| compound | symmetry | system | theory | remark | result |
|---|---|---|---|---|---|
| hexagonal HgBe3Te4 | P63mc | (21-30)-oriented surface | r²SCAN+rVV10 | - | surface energy 0.39 J/m2 |
| Sc9Bi5O5 | P-1 | - | r²SCAN+rVV10 | - | formation energy -2.16 eV/atom |
| 3R delafossite YCuO2 | - | - | DFT (r2SCAN) | - | holes' distance to the next band at their edge 0.32 eV |
| rhombohedral GaAlO3 | R32 | - | DFT (r2SCAN) | - | formation energy -2.68 eV/atom |
| monoclinic Na6Cu7O14 | C2/m | - | DFT (r2SCAN) | the magnetic order is undecided | largest atomic moment 0.07 μB; magnetisation 0.04 T; size of the spin polarisation at Fermi level 90 % |
| orthorhombic RuOs2Te6 | Pbca | - | hybrid DFT (HSE06) | - | computed band gap 0.48 eV |
| cubic Ru2AlGe | Fm-3m | (110)-oriented surface | DFT (r2SCAN) | - | surface energy 1.96 J/m2 |
| trigonal Ni2Sb | P-3m1 | - | DFT (r2SCAN) | - | formation energy -0.05 eV/atom |
| hexagonal Ir2N | P63/mmc | - | r²SCAN+rVV10 | - | magnetic moment 0.00 μB/atom |
| monoclinic Ca3PbS4 | P21/m | - | DFT (r2SCAN) | - | density 3.92 g/cm³; energy above competing phases 17 meV/atom; cohesive energy 4.60 eV/atom |
| tetragonal Ba5Pt2Ga2O5 | I4/mmm | - | DFT (PBEsol) | - | formation energy -2.02 eV/atom |
| cubic CoNiBe2 | Fm-3m | compare: elements | DFT (PBEsol) | - | volume in PBEsol 8.48 Å³ per atom; formation energy in PBEsol -0.435 eV per atom |
| monoclinic In4TiS4 | P21/c | - | r²SCAN+rVV10 | - | bulk modulus 20 GPa |
| monoclinic Sr3C4Te | C2/m | - | r²SCAN, without spin-orbit coupling, over all directions | - | electron effective mass 0.49 m_e |
| orthorhombic LaYAl2O6 | Pmn21 | - | DFT (r2SCAN) | - | density 5.93 g/cm³; energy above competing phases 25 meV/atom; cohesive energy 6.83 eV/atom |
| Cs2LaNdSe4 | P2/m | - | r²SCAN+rVV10 | - | formation energy -2.06 eV/atom |